DFT results

Compound	Symmetry	Method	Average volume per atom [Å³/atom]
tetragonal Ag2GaBO4	I-4, tetragonal	PBEsol	11